DFT results

SrCa2F6 (space group I4/mmm, tetragonal) by DFT-r2SCAN => shortest Ca–F bond length 2.38 angstrom, shortest Sr–F bond length 2.47 angstrom